Calculated properties

r²SCAN run on CuInSn (P4/nmm, no. 129), neutral copper on the indium site, 24-atom cell finished: near-Fermi-level density of states (DOS, window half-width ≈ 0.4 eV) = 0.362 states/eV per atom
r²SCAN run on Tl2MnSiSe4 (I-42m), neutral Si vacancy, 32-atom cell, from the pure elements (remark: not the ground state) finished: formation energy E_f = 4.13 eV
OFR2 run on La2Hf3O9 (I23), Sc substituting for Hf, 1 in 6 finished: total spin magnetic moment of the cell = 1 μ_B, maximum site-projected spin moment = 0.260 μ_B
MS0 run on (100)-oriented AuAg₂ surface (Immm, no. 71), 7.1 Å film finished: workfunction = 4.47 eV
rev-vdW-DF2 run on NbW2MoS8 (Imm2), Sb substituting for W, 1 in 4 (remark: doubtful: it includes the strain energy of another functional's geometry) finished: energy of substitution = 5.61 eV
r²SCAN run on Sr₄BiSbO (Cmcm, no. 63) finished: volume = 31.3 Å^3/atom
optB88-vdW run on Mg₂AgGaSe₄ (I-42m, no. 121), platinum at the silver position, 1 in 8 finished: total spin magnetic moment of the cell = 1 μ_B, maximum site-projected spin moment = 0.523 μ_B
rVV10 run on KRb₃AuBr₂Cl (Pm, no. 6) finished: computed band gap Eg = 3.18 eV
r2SCAN+rVV10 run on MoNi₇ (Amm2, no. 38) finished: near-Fermi-level density of states (DOS, window half-width ≈ 0.4 eV) = 1.368 states/eV per atom
HSE run on Rb₂AgRhCl₆, (10-10)-oriented film, about 12 Å thick (on the ordered crystal's own axes), with Na for the outermost Rb finished: computed minimum direct band gap = 2.968 eV
r²SCAN run on TiIr₂Al₈ (Immm, no. 71), silver at the iridium position, 1 in 6 finished: energy of substitution = 2.66 eV
HSE12 run on Zr₂MnRh, (110)-oriented film, about 11 Å thick (remark: doubtful) finished: workfunction = 4.01 eV
r²SCAN run on (100)-oriented FeNi₅Ga₂ surface (I4/mmm, no. 139), 3.7 Å film finished: surface formation energy = 1.81 J m⁻²
HSE run on delafossite CuAlO₂ (R-3m, no. 166), sulfur at the oxygen position, 1 in 14 finished: computed largest eigenvalue gap in the neighborhood of the Fermi level = 3.361 eV, computed energy separation between the highest filled and lowest empty states = 3.361 eV
N12-SX run on AgCrTiS₄ (P2/m, no. 10), neutral chromium self-interstitial, 28-atom cell (remark: doubtful) finished: computed largest eigenvalue gap in the neighborhood of the Fermi level = 0.358 eV
HSE06+BSE run on zinc-blende GaN (F-43m, no. 216) finished: optical reflectivity at a wavelength of 589 nm = 17.99 %, RI at 589 nm = 2.473 [measured: refractive index = 2.25 (zincblende, at 1550 nm)]
PET-MAD-S 1.6 (machine-learned potential) run on Ti2Rh (I4/mmm), Sb substituting for Ti, 1 in 18 finished: energy of substitution = 0.56 eV
PET-MAD-S 1.6 (machine-learned potential) run on Ag₂SnSSe₂ (Cmc2₁, no. 36) (remark: without LO-TO splitting) finished: highest-frequency Γ mode without LO–TO splitting = 285 cm⁻¹
PET-OMat-S (machine-learned potential) run on (110)-oriented HfZr₃CN₃ surface (P4mm, no. 99), 4.6 Å film finished: surface formation energy = 1.33 J m⁻²
GGA-PBEsol run on La3Y2LuO9 (P3m1) finished: second-order elastic constant C13 = 54.86 GPa, second-order elastic constant C33 = 338.0 GPa, second-order elastic constant C44 = 29.06 GPa, polycrystalline Poisson's ratio ν (Hill average) = 0.341
PBEsol+SOC run on Np₂TaRh₉ (P-3m1, no. 164) finished: computed band gap Eg = 0.00 eV
r2SCAN+rVV10 run on (100)-oriented NiCu₂Al surface (I-4m2, no. 119), 3.6 Å film finished: surface formation energy = 2.14 J m⁻²
GGA-PBEsol run on (11-20)-oriented Pb₂CGe surface (R3m, no. 160), 6.1 Å film finished: surface formation energy = -0.14 J m⁻²
PBEsol+SOC run on UCrC₂ (Pnma, no. 62), boron at the carbon position (6-fold site), 1 in 16 finished: near-Fermi-level density of states (DOS, window half-width ≈ 0.4 eV) = 1.071 states/eV per atom